Simulation summary

Crystal & Symmetry & System & Method & Remark & Result \\
\hline
Zr6Ru5Pd & #71 & - & PBEsol+DMFT & - & largest paramagnetic-state d-shell local moment at long times 0.075 Bohr magnetons; largest instantaneous d-electron local moment 1.475 Bohr magnetons; ratio of the quasiparticle effective mass to the band mass 1.065 \\
Ta2W (001) surface & #139 & 4.9 Å thick film & DFT (PBEsol) & doubtful & electronic density of states near the Fermi level (within about 0.2 eV) 0.749 states/eV per atom \\
Ag3Sn & Imm2 & (100) surface, 9.4 Å film & DFT (LDA) & doubtful & electronic density of states near the Fermi level (within about 0.2 eV) 0.464 states/eV per atom \\
Ta2Mo (100) surface & #129 & 8.0 Å thick film & DFT (LDA) & doubtful: it includes the strain energy of another functional's geometry & surface energy 3.47 J/m2 \\